Relaxed structures from a DFT study of these cases:
- C on O's site with added H near the interface of amorphous HfO2 on amorphous InGaZn4O7
- C on O's site near the interface of amorphous HfO2 on amorphous InGaZn4O7

They can include metastable forms and reference structures, such as a clean host or a free molecule. Learned potentials proposed many of the starting structures, and made any amorphous part.

A periodic cell (CGa11HHf40In11O156Zn44, charge +2, net moment 1 μB), relaxed in r2SCAN:
264
Lattice="11 0 0 0 11 0 0 0 26.5684" pbc="T T T"
O 4.416 8.587 0.113
O 10.957 7.106 0.563
O 2.964 6.445 0.652
In 1.501 2.522 0.832
O 6.779 8.944 0.92
O 9.721 9.481 0.9
Zn 0.132 10.798 1.042
Zn 7.344 7.086 1.113
O 6.178 5.529 1.302
O 1.901 9.976 1.253
Zn 5.896 1.776 1.446
Zn 2.873 8.352 1.424
O 1.295 4.47 1.471
O 5.19 10.955 1.516
In 7.984 10.491 1.596
O 10.864 1.567 2.007
Zn 4.429 5.978 1.972
Zn 3.329 0.037 2.1
Zn 10.16 7.905 2.191
O 7.796 1.43 2.283
O 2.631 1.829 2.454
Zn 5.534 9.113 2.505
O 5.383 3.236 2.569
O 8.897 4.108 2.65
Zn 6.923 4.34 2.682
Ga 9.298 2.345 2.75
O 8.416 7.232 2.787
O 4.22 7.781 2.852
Zn 1.466 5.155 3.222
O 3.446 5.391 3.6
O 7.036 9.934 3.582
Zn 0.98 1.808 3.696
In 3.726 3.183 3.733
O 0.1 6.479 3.657
O 10.248 9.146 3.921
O 3.956 10.552 3.974
In 9.042 5.673 4.107
Zn 5.754 0.185 4.387
O 1.71 3.487 4.427
Zn 8.186 8.646 4.433
O 9.939 1.849 4.493
O 2.17 8.333 4.539
O 7.091 4.846 4.61
Ga 3.596 7.023 4.583
Zn 10.111 10.919 4.701
Ga 0.393 7.924 4.776
O 5.023 2.026 5.022
O 1.259 0.274 5.07
Ga 2.719 10.003 5.151
Zn 6.362 3.328 5.456
O 8.256 7.168 5.668
O 5.023 7.356 5.699
Zn 1.029 4.644 5.895
O 10.033 4.917 5.856
Zn 9.545 3.02 6.082
Zn 6.507 6.12 6.054
O 8.873 10.386 6.104
O 2.348 6.062 6.213
O 5.961 10.792 6.395
Ga 1.185 1.307 6.625
O 0.083 7.914 6.587
O 7.753 2.381 6.735
Zn 4.661 1.286 6.76
Zn 5.292 8.924 6.805
Ga 7.641 0.465 6.926
O 0.438 2.94 6.914
O 5.374 4.483 6.866
O 3.231 9.452 6.883
In 9.456 6.528 7.296
Zn 10.148 9.528 7.33
O 2.849 1.097 7.406
Zn 3.718 5.287 7.384
Zn 1.991 7.623 7.544
O 0.155 0.204 7.705
O 7.645 5.499 7.996
In 6.616 3.626 8.399
O 6.262 8.304 8.409
O 5.232 2.016 8.493
Ga 2.636 10.41 8.475
O 7.651 0.223 8.746
Zn 0.649 3.873 8.677
O 10.732 5.587 8.7
O 3.537 6.833 8.724
O 2.603 4.115 8.841
O 9.367 8.374 8.754
O 1.5 8.995 8.94
Zn 3.3 2.329 9.163
Ga 0.233 0.909 9.409
Zn 5.721 0.508 9.571
In 6.702 6.46 9.591
Zn 4.536 8.283 9.632
O 4.183 10.216 9.617
O 2.019 0.739 9.826
O 10.669 2.583 9.775
In 7.67 9.326 9.785
O 5.395 4.854 10.113
In 10.87 8.94 10.272
Zn 8.327 1.323 10.404
O 7.412 3.063 10.388
In 3.34 5.481 10.358
Ga 10.229 5.909 10.4
O 10.052 10.913 10.368
O 8.402 6.096 10.867
O 6.195 8.037 10.942
O 4.016 2.075 11.01
O 6.877 0.086 11.109
O 0.357 7.137 11.193
Zn 5.591 3.207 11.326
O 3.671 7.278 11.543
O 8.889 8.924 11.533
In 3.314 10.989 11.51
Zn 8.396 4.234 11.622
Zn 10.805 2.632 11.713
O 10.412 4.535 11.651
O 1.514 9.878 11.983
O 2.48 4.642 12.053
Zn 1.986 8.01 12.089
Zn 9.488 10.638 12.266
O 9.148 1.588 12.369
Zn 2.709 2.699 12.374
Zn 8.199 7.37 12.48
Ga 5.099 7.894 12.559
O 4.684 9.727 12.632
Zn 6.508 10.413 12.783
O 0.974 1.897 13.02
Zn 0.172 5.662 13.037
O 5.473 3.424 13.279
O 3.673 0.973 13.443
O 6.443 6.864 13.376
O 8.274 4.121 13.578
O 1.504 7.064 13.735
Zn 1.127 10.902 13.71
Zn 2.746 5.188 13.843
O 9.541 6.72 13.82
Zn 6.447 4.939 13.934
Ga 8.592 2.329 13.98
O 10.182 9.953 13.953
Zn 10.819 8.107 14.311
O 7.131 9.45 14.263
O 2.775 3.267 14.407
Zn 4.088 10.295 14.556
Hf 4.518 2.339 14.733
O 10.958 4.471 14.655
O 4.504 8.083 14.653
O 2.232 9.69 14.868
C 7.113 1.493 14.982
Hf 0.87 2.671 15.057
O 9.816 2.001 15.388
H 6.569 2.348 15.418
Hf 9.237 5.317 15.373
Hf 8.768 10.043 15.392
Hf 2.603 7.757 15.47
Hf 6.422 7.753 15.511
O 1.122 0.786 15.581
O 2.955 5.772 15.629
O 7.179 5.836 15.581
O 4.737 0.664 15.999
O 7.489 0.686 16.047
O 4.945 3.797 16.131
O 0.633 7.976 16.128
O 8.509 8.189 16.063
O 8.218 3.831 16.328
O 10.197 9.992 16.723
O 1.753 3.281 16.821
Hf 1.338 10.299 16.917
O 5.359 6.618 17.023
O 5.949 9.151 16.952
O 9.829 5.986 17.169
O 2.916 8.798 17.214
Hf 3.308 4.62 17.261
Hf 8.88 2.162 17.355
Hf 6.588 4.747 17.425
Hf 5.807 0.087 17.641
Hf 10.206 7.947 17.571
O 2.058 0.687 18.113
O 10.244 3.486 18.184
Hf 4.468 7.917 18.237
O 10.338 0.999 18.262
O 7.277 2.941 18.355
O 3.011 6.287 18.437
O 7.686 0.397 18.561
Hf 0.975 2.273 18.56
O 4.897 4.317 18.573
O 0.398 9.367 18.689
O 7.665 5.863 18.752
O 8.764 8.662 18.866
O 4.742 9.922 18.923
O 5.16 1.503 19.188
O 2.34 3.847 19.2
Hf 9.548 5.141 19.246
O 0.25 6.81 19.261
Hf 9.431 10.579 19.508
O 5.631 7.466 19.85
Hf 4.206 3.271 20.148
Hf 1.818 5.684 20.168
Hf 7.206 2.04 20.28
Hf 7.676 7.718 20.297
O 8.626 3.697 20.438
O 0.658 2.021 20.548
Hf 1.12 8.833 20.465
O 2.427 10.35 20.621
Hf 4.385 10.991 20.556
O 8.987 1.163 20.677
O 2.733 7.57 20.73
O 10.947 4.689 20.762
O 8.986 6.43 20.953
O 5.925 3.419 21.126
O 10.881 10.377 21.052
O 3.386 1.683 21.195
O 3.553 4.955 21.245
O 8.375 9.541 21.207
O 6.253 0.481 21.312
Hf 10.002 2.745 21.585
Hf 4.722 7.39 21.717
Hf 1.605 0.768 21.901
O 4.737 9.471 21.884
O 10.986 7.957 22.049
O 6.743 8.008 22.163
O 1.415 5.888 22.352
Hf 10.199 5.908 22.528
O 7.887 2.516 22.647
O 5.797 5.886 22.618
Hf 6.636 10.055 22.698
O 10.821 1.145 22.947
O 1.716 3.133 22.903
Hf 9.962 9.854 22.885
Hf 6.581 4.069 22.994
O 1.552 9.707 23.028
O 10.309 3.936 23.216
Hf 2.912 4.576 23.184
O 3.616 7.321 23.397
O 8.295 5.476 23.464
Hf 1.579 7.677 23.469
O 8.331 10.879 23.525
O 4.642 3.47 23.619
O 2.387 0.933 23.822
O 8.895 8.241 23.759
Hf 7.136 7.088 24.105
O 5.765 0.595 24.165
Hf 0.527 2.438 24.512
O 10.976 6.718 24.484
O 6.114 8.899 24.491
Hf 7.774 1.475 24.654
Hf 4.098 1.858 24.848
O 2.458 5.668 24.841
O 10.767 9.713 24.806
Zn 9.155 4.12 24.931
O 7.205 3.55 24.968
O 9.555 2.077 25.128
Hf 1.863 10.399 25.092
O 5.629 6.087 25.233
O 2.144 8.37 25.295
O 2.425 2.929 25.534
Hf 3.933 7.117 25.484
O 0.005 4.094 25.74
Hf 9.868 8.101 25.668
O 3.719 0.014 25.762
O 8.198 7.018 25.913
O 0.837 0.907 26.058
Hf 5.592 10.149 26.065
O 7.318 0.338 26.288
Zn 5.928 4.375 26.269
O 5.141 2.57 26.369
Hf 1.103 5.643 26.411

A periodic cell (CGa11HHf40In11O156Zn44, charge +3), relaxed in r2SCAN:
264
Lattice="11 0 0 0 11 0 0 0 26.5684" pbc="T T T"
O 4.39 8.641 0.186
O 10.967 7.107 0.534
O 2.978 6.485 0.661
In 1.433 2.514 0.856
O 6.785 8.971 0.923
O 9.756 9.477 0.859
Zn 7.332 7.112 1.089
Zn 0.217 10.749 1.054
O 6.205 5.541 1.295
Zn 5.935 1.835 1.411
O 5.221 0.022 1.467
O 1.323 4.478 1.512
Zn 2.864 8.354 1.469
In 8.024 10.518 1.524
O 1.867 9.939 1.651
Zn 4.446 5.987 1.942
O 10.868 1.54 2.025
Zn 3.373 0.097 2.056
Zn 10.205 7.901 2.156
O 7.807 1.444 2.254
O 2.626 1.849 2.468
Zn 5.54 9.205 2.503
O 5.404 3.274 2.557
Ga 9.311 2.344 2.744
O 8.933 4.111 2.651
Zn 6.952 4.375 2.685
O 8.466 7.211 2.756
O 4.304 7.79 2.852
Zn 1.511 5.182 3.255
O 3.484 5.425 3.625
O 0.14 6.529 3.639
O 7.137 9.972 3.574
Zn 0.995 1.791 3.725
In 3.745 3.203 3.709
O 4.13 10.558 3.874
O 10.242 9.193 3.993
In 9.107 5.662 4.105
Zn 8.185 8.541 4.282
Zn 5.901 0.275 4.357
O 9.938 1.852 4.495
O 1.734 3.48 4.451
Ga 3.737 7.081 4.537
O 7.154 4.866 4.617
O 2.25 8.332 4.623
Ga 0.443 7.968 4.758
Zn 10.07 10.938 4.762
O 5.082 2.048 4.993
Ga 2.825 10.062 4.993
O 1.361 0.324 5.167
Zn 6.367 3.385 5.481
O 8.319 7.195 5.662
O 5.121 7.432 5.691
Zn 1.059 4.577 5.935
O 10.087 4.926 5.874
Zn 9.599 3.03 6.079
Zn 6.567 6.169 6.062
O 2.392 5.922 6.296
O 6.217 10.896 6.393
O 9.252 10.746 6.528
O 0.144 7.88 6.568
Zn 4.706 1.264 6.701
Ga 1.312 1.351 6.732
Zn 5.51 9.031 6.694
O 3.596 9.762 6.652
O 7.843 2.513 6.835
O 5.442 4.593 6.838
O 0.43 2.9 7.002
Ga 7.766 0.648 7.073
In 9.511 6.527 7.308
Zn 10.497 9.555 7.394
Zn 3.744 5.149 7.5
Zn 1.991 7.327 7.528
O 2.964 1.236 7.566
O 0.748 0.083 8.032
O 7.647 5.668 8.071
Ga 2.748 10.372 8.171
O 5.334 2.161 8.303
In 6.652 3.777 8.409
O 6.398 8.433 8.405
O 1.843 8.827 8.693
Zn 0.653 3.849 8.784
O 10.712 5.559 8.794
O 3.622 6.749 8.818
O 9.669 8.344 8.771
O 2.621 4.094 8.907
O 7.631 0.385 8.992
Zn 3.515 2.393 9.268
Zn 5.7 0.628 9.438
Zn 4.529 8.37 9.404
O 4.162 10.287 9.44
In 7.979 9.322 9.464
Ga 0.509 0.894 9.736
In 6.641 6.498 9.713
O 10.535 2.453 9.78
Zn 8.64 1.774 10.046
O 5.361 4.801 10.14
In 0.407 8.894 10.161
O 2.128 1.388 10.44
O 7.523 3.321 10.364
O 10.292 10.662 10.358
In 3.342 5.491 10.494
Ga 10.185 6.033 10.476
O 4.809 1.588 10.856
O 5.628 7.811 10.911
O 8.376 6.379 10.963
O 0.361 7.191 11.258
Zn 5.671 3.232 11.358
In 3.481 10.947 11.446
O 8.082 9.307 11.508
O 1.717 9.762 11.64
O 10.295 4.599 11.688
Zn 10.672 2.742 11.8
Zn 8.264 4.518 11.776
O 2.416 4.341 11.942
O 9.036 1.518 12.007
Zn 9.509 10.535 12.17
Zn 2.408 2.487 12.329
O 3.43 6.808 12.272
Zn 1.908 8.059 12.54
H 7.2 2.191 12.632
O 4.816 9.738 12.582
Zn 6.666 10.097 12.631
Zn 8.06 7.558 12.7
Ga 4.927 7.81 12.682
C 8.083 1.718 13.075
O 0.681 1.826 13.117
Zn 10.982 5.563 13.247
O 3.447 1.043 13.295
O 5.34 3.418 13.28
O 7.727 0.467 13.536
O 6.286 6.818 13.478
Zn 2.744 5.29 13.641
O 8.046 4.537 13.671
Zn 1.003 10.839 13.726
O 9.509 6.782 13.805
O 10.157 9.992 13.874
O 1.273 6.855 13.967
Zn 6.166 4.963 14.052
O 7.399 9.011 14.125
O 2.224 9.37 14.277
Zn 10.66 8.212 14.447
Ga 8.725 2.943 14.53
O 2.614 3.318 14.463
Zn 4.007 10.29 14.473
Hf 4.346 2.373 14.669
O 10.489 4.217 14.679
O 4.503 8.282 14.741
Hf 0.752 2.588 15.114
Hf 8.386 10.357 15.34
Hf 8.951 5.658 15.501
O 3.09 5.824 15.528
O 1.248 0.656 15.553
O 9.869 1.821 15.609
Hf 2.551 7.8 15.553
Hf 6.367 7.8 15.577
O 4.731 0.649 15.768
O 6.865 5.774 15.801
O 4.873 3.696 16.15
O 8.568 7.645 16.07
O 7.479 1.023 16.184
O 8.205 3.751 16.23
O 0.582 8.178 16.209
O 6.737 9.614 16.522
O 9.828 9.956 16.643
O 1.589 3.316 16.845
Hf 3.187 4.593 17.122
O 5.115 7.216 17.105
Hf 1.021 10.438 17.132
O 2.72 9.002 17.229
O 9.918 5.88 17.322
Hf 5.948 0.253 17.405
Hf 8.841 2.025 17.42
Hf 6.509 4.6 17.524
Hf 10.021 7.933 17.516
O 2.047 0.763 18.165
O 10.448 0.867 18.196
O 2.754 6.24 18.248
O 7.308 3.013 18.444
O 10.15 3.382 18.37
O 4.771 4.426 18.53
Hf 4.039 7.955 18.498
Hf 0.936 2.324 18.625
O 4.894 9.914 18.648
O 7.716 0.511 18.679
O 0.117 9.39 18.75
O 7.568 5.826 18.757
O 8.584 8.641 18.804
O 5.147 1.571 19.091
O 2.31 3.826 19.219
Hf 9.434 5.077 19.296
O 0.319 6.951 19.45
Hf 9.37 10.511 19.524
O 5.56 7.472 19.853
Hf 4.18 3.251 20.106
Hf 1.799 5.661 20.126
Hf 7.211 2.018 20.346
Hf 7.593 7.711 20.272
Hf 4.361 10.967 20.307
Hf 1.025 8.731 20.437
O 2.416 10.261 20.418
O 2.84 7.593 20.452
O 0.688 2.019 20.603
O 8.556 3.721 20.595
O 9.033 1.165 20.7
O 10.923 4.683 20.757
O 8.958 6.45 20.924
O 3.368 1.612 21.094
O 5.875 3.42 21.115
O 10.912 10.371 21.072
O 6.178 0.455 21.239
O 3.566 5.018 21.178
O 8.448 9.487 21.153
Hf 10.037 2.72 21.594
Hf 4.702 7.428 21.702
Hf 1.627 0.634 21.814
O 4.643 9.511 21.777
O 10.922 8.011 22.112
O 6.686 8.095 22.166
O 1.413 6.015 22.282
Hf 10.19 5.903 22.48
O 7.782 2.44 22.648
O 5.78 5.921 22.617
Hf 9.825 9.862 22.814
Hf 6.406 10.138 22.756
O 10.871 1.156 22.936
O 1.756 9.694 22.94
O 1.788 3.359 23.026
Hf 6.596 4.092 22.956
O 10.302 3.935 23.22
Hf 3.021 4.772 23.16
O 3.529 7.273 23.344
O 8.276 5.505 23.419
Hf 1.492 7.721 23.528
O 8.21 10.871 23.472
O 4.663 3.533 23.64
O 2.372 1.028 23.742
O 8.809 8.281 23.787
Hf 7.098 7.104 24.077
O 5.683 0.569 24.162
Hf 0.582 2.478 24.47
O 10.92 6.686 24.481
O 5.91 8.851 24.5
Hf 7.781 1.507 24.628
O 10.839 9.605 24.647
Hf 4.056 1.937 24.847
O 7.24 3.589 24.942
Zn 9.179 4.131 24.938
O 2.446 5.732 24.876
Hf 1.866 10.454 24.949
O 9.567 2.062 25.07
O 5.59 6.113 25.235
O 2.179 8.456 25.306
Hf 3.933 7.21 25.477
O 2.42 2.903 25.627
Hf 9.844 8.091 25.633
O 3.659 0.058 25.762
O 0.009 4.068 25.781
O 8.177 7.009 25.894
O 0.836 0.849 26.039
Hf 5.543 10.187 26.071
O 7.313 0.328 26.235
Zn 5.947 4.414 26.233
O 5.189 2.594 26.329
Hf 1.116 5.626 26.438

A periodic cell (CGa11HHf40In11O156Zn44, charge +4, net moment 1 μB), relaxed in r2SCAN:
264
Lattice="11 0 0 0 11 0 0 0 26.5684" pbc="T T T"
O 4.362 8.585 0.184
O 10.937 7.112 0.546
O 2.953 6.449 0.648
O 9.718 9.495 0.825
In 1.478 2.502 0.853
O 6.736 8.964 0.948
Zn 0.174 10.765 1.037
Zn 7.342 7.122 1.1
O 6.186 5.558 1.273
Zn 5.921 1.795 1.452
O 1.309 4.46 1.49
Zn 2.834 8.333 1.474
O 1.841 9.931 1.546
O 5.164 10.989 1.545
In 7.989 10.493 1.565
Zn 4.435 5.986 1.949
O 10.877 1.548 1.992
Zn 3.316 0.033 2.161
Zn 10.184 7.939 2.169
O 7.818 1.432 2.261
O 2.641 1.842 2.464
O 5.434 3.255 2.586
O 8.933 4.121 2.617
Zn 6.964 4.38 2.636
Zn 5.53 9.125 2.561
Ga 9.318 2.355 2.716
O 8.441 7.253 2.761
O 4.237 7.768 2.867
Zn 1.494 5.149 3.238
O 3.474 5.385 3.593
O 7.059 9.952 3.574
Zn 1 1.823 3.702
In 3.75 3.196 3.713
O 0.132 6.472 3.656
O 10.3 9.135 3.871
O 4.029 10.527 3.997
In 9.086 5.69 4.075
Zn 5.813 0.239 4.357
Zn 8.227 8.669 4.414
O 9.972 1.859 4.456
O 1.741 3.482 4.453
O 7.14 4.876 4.57
Ga 3.647 7.019 4.564
O 2.206 8.31 4.603
Zn 10.179 10.923 4.591
Ga 0.417 7.92 4.764
O 5.044 2.027 4.994
O 1.29 0.27 5.074
Ga 2.755 10.003 5.135
Zn 6.38 3.348 5.361
O 8.305 7.18 5.651
O 5.059 7.381 5.696
Zn 1.05 4.608 5.907
O 10.073 4.918 5.856
Zn 9.558 3.028 6.028
Zn 6.544 6.146 5.991
O 8.907 10.39 5.961
O 2.383 6.024 6.199
O 6.046 10.85 6.405
Ga 1.185 1.264 6.647
O 0.103 7.914 6.585
Zn 4.676 1.293 6.723
O 7.766 2.429 6.666
Zn 5.41 8.993 6.684
Ga 7.74 0.522 6.841
O 5.407 4.505 6.783
O 0.394 2.872 6.936
O 3.321 9.493 6.86
Zn 10.081 9.53 7.232
Zn 3.731 5.201 7.348
In 9.495 6.497 7.279
O 2.87 1.125 7.416
Zn 2.122 7.61 7.389
O 0.318 0.029 7.759
O 7.67 5.519 7.99
In 6.628 3.661 8.309
O 6.386 8.382 8.338
O 5.242 2.069 8.427
Ga 2.654 10.434 8.437
O 8.25 0.245 8.57
Zn 0.566 3.804 8.69
O 3.62 6.757 8.7
O 9.402 8.317 8.733
O 2.544 4.066 8.781
O 10.665 5.529 8.801
O 1.8 8.835 8.911
Zn 3.23 2.297 9.155
Zn 4.571 8.326 9.308
Ga 0.22 0.772 9.466
In 6.705 6.461 9.551
In 7.748 9.437 9.631
O 4.189 10.206 9.592
Zn 5.517 0.682 9.653
O 10.562 2.436 9.786
O 2.014 0.682 9.859
O 5.367 4.822 10.047
In 0.104 8.742 9.97
Zn 8.329 1.444 10.09
O 7.415 3.139 10.315
In 3.317 5.428 10.299
O 10.228 10.55 10.401
Ga 10.122 5.907 10.478
O 6.866 0.092 10.786
O 5.824 7.847 10.792
O 4.096 1.897 10.96
O 8.315 6.199 10.965
Zn 5.556 3.225 11.21
O 0.202 7.184 11.283
In 3.44 10.834 11.542
Zn 10.852 2.731 11.677
Zn 8.213 4.313 11.657
O 2.396 4.388 11.849
O 10.266 4.559 11.768
O 8.219 9.011 11.762
O 3.462 6.841 12.026
O 9.089 1.507 12.089
O 1.734 9.801 12.101
Zn 9.552 10.405 12.161
Zn 2.739 2.556 12.335
Zn 1.846 7.94 12.325
Ga 5.016 7.713 12.416
Zn 6.707 10.114 12.477
H 7.248 2.251 12.707
Zn 8.14 7.315 12.727
O 4.883 9.543 12.779
C 8.089 1.614 12.983
O 0.936 1.928 12.986
O 5.43 3.249 13.145
Zn 10.927 5.717 13.196
Zn 2.802 5.384 13.432
O 3.625 0.778 13.507
O 7.734 0.491 13.597
O 7.971 4.463 13.56
O 6.176 6.844 13.592
Zn 1.2 10.839 13.734
O 1.347 6.892 13.858
O 10.277 10.175 13.856
O 9.527 6.921 14.05
Zn 6.148 4.863 14.15
O 2.813 3.198 14.417
Ga 8.808 3.141 14.547
Zn 10.823 8.39 14.575
Hf 4.54 2.31 14.664
O 10.528 4.259 14.687
Zn 4.071 10.2 14.657
O 7.599 9.126 14.826
Hf 0.895 2.644 14.992
O 1.623 9.342 15.112
O 3.19 5.742 15.253
O 4.211 8.347 15.26
Hf 8.851 10.574 15.306
O 9.79 1.803 15.437
O 1.266 0.818 15.525
Hf 6.229 7.826 15.561
O 5.258 3.964 15.825
Hf 9.447 5.718 15.761
Hf 2.301 7.524 15.803
O 7.501 6.242 15.915
O 4.852 0.735 15.962
O 8.291 3.87 16.249
O 0.194 7.087 16.2
O 7.598 0.764 16.383
O 10.169 9.567 16.489
O 1.632 3.481 16.724
Hf 3.309 4.716 16.981
O 5.363 6.64 17.083
O 6.009 9.192 17.082
Hf 1.198 10.501 17.078
Hf 6.562 4.938 17.426
Hf 8.803 2.131 17.485
O 2.528 8.966 17.455
Hf 5.939 0.218 17.594
O 9.554 6.043 17.748
O 2.841 6.507 17.685
Hf 10.375 7.907 17.925
O 10.399 0.936 18.038
O 2.092 0.939 18.083
Hf 4.404 8.164 18.113
O 4.803 4.311 18.332
O 10.145 3.463 18.399
Hf 0.962 2.482 18.537
O 7.545 3.371 18.627
O 8.683 8.704 18.729
O 7.72 0.656 18.816
O 0.223 9.611 18.834
O 4.627 10.123 18.773
O 7.319 5.987 18.996
O 2.292 4.046 19.127
O 5.254 1.63 19.156
O 0.544 7.164 19.419
Hf 9.01 4.902 19.48
Hf 9.456 10.644 19.616
O 5.481 7.714 19.772
Hf 4.191 3.346 20.038
Hf 7.582 7.801 20.216
Hf 1.683 5.69 20.308
Hf 4.365 0.083 20.459
O 0.767 2.107 20.504
Hf 7.2 2.053 20.511
Hf 1.179 8.896 20.531
O 2.426 10.457 20.514
O 2.779 7.553 20.642
O 9.127 1.348 20.72
O 10.82 4.785 20.709
O 8.924 6.529 20.917
O 3.4 1.774 21.115
O 5.838 3.526 21.083
O 8.457 3.775 21.052
O 8.537 9.526 21.092
O 3.493 4.985 21.212
O 10.929 10.474 21.165
O 6.232 0.409 21.276
Hf 10.225 2.844 21.628
Hf 4.657 7.475 21.669
Hf 1.641 0.808 21.878
O 4.575 9.561 21.879
O 10.998 8.007 22.074
O 6.684 8.169 22.126
O 1.345 5.908 22.357
O 5.781 5.966 22.535
Hf 10.045 6.04 22.609
O 7.419 2.269 22.738
Hf 9.814 9.789 22.816
O 10.866 1.291 22.922
O 1.675 3.226 22.905
O 1.743 9.684 22.95
Hf 6.325 10.144 22.857
Hf 6.557 4.103 22.979
Hf 2.928 4.645 23.178
O 10.268 4.035 23.272
O 3.56 7.268 23.357
O 8.196 5.477 23.475
Hf 1.542 7.692 23.51
O 8.191 10.755 23.546
O 8.926 8.058 23.624
O 4.616 3.518 23.656
O 2.419 0.993 23.774
Hf 7.047 7.118 24.033
O 5.626 0.539 24.24
Hf 0.514 2.487 24.538
O 10.954 6.696 24.518
O 5.919 8.843 24.538
Hf 7.723 1.469 24.662
O 10.782 9.631 24.659
Hf 4.052 1.914 24.902
O 2.427 5.697 24.852
O 7.222 3.563 24.984
Zn 9.128 4.109 24.991
Hf 1.857 10.429 24.971
O 9.526 2.042 25.056
O 5.587 6.068 25.176
O 2.16 8.424 25.3
Hf 3.925 7.153 25.478
O 2.388 2.954 25.571
Hf 9.848 8.091 25.653
O 3.617 0.053 25.829
O 10.953 4.075 25.808
O 8.129 7.114 25.861
O 0.821 0.875 26.014
Hf 5.494 10.162 26.156
O 7.245 0.334 26.29
Zn 5.935 4.402 26.252
O 5.149 2.595 26.384
Hf 1.094 5.63 26.436
